Computed values

formula & symmetry & method & remark & static dielectric constant \\
\hline
BeZn₂CdSeTe₃ & Cm, monoclinic & DFT (PBEsol) & doubtful & 11 \\
LuScB₂O₆ & R3̄, rhombohedral & DFT (r2SCAN) & - & 12 \\
IrBiP & P2₁/c, monoclinic & DFT (PBEsol) & doubtful & 46 \\
Be2SnSiAs4 & I-4 & DFT (PBEsol) & doubtful & 14 \\
CuZnGaS3 & Cm & DFT (PBEsol) & doubtful & 11 \\
ordered ZnTe₀.₂₅S₀.₇₅ & P4̄3m, cubic & DFT (PBEsol) & doubtful & 10 \\
Mg₂ZnCdS₃Se & Amm2, orthorhombic & DFT (PBEsol) & - & 8 \\
ScAsO₄ (scandium orthoarsenate) & Cmcm, orthorhombic & DFT (PBEsol) & - & 13 \\
Y₃In₃SeS₅ & Cm, monoclinic & DFT (r2SCAN) & doubtful: this method may have relaxed the cell to another structure than the given one & 21 \\
Mg₆TeSe₅ & C2/m, monoclinic & DFT (PBEsol) & - & 20 \\
CsRbK₂Pt₂Te₄ & C2, monoclinic & DFT (PBEsol) & doubtful & 12 \\
GaAl₆N₇ & Imm2, orthorhombic & DFT (PBEsol) & - & 9 \\
PbBiAsO5 & P-1 & DFT (PBEsol) & - & 22 \\
MgCdZnSeS₂ & C2, monoclinic & DFT (PBEsol) & - & 9 \\
Ga₂Al₃P₄As & Imm2, orthorhombic & DFT (PBEsol) & - & 12 \\
CaZnGe₂N₄ & I4̄, tetragonal & DFT (PBEsol) & - & 12 \\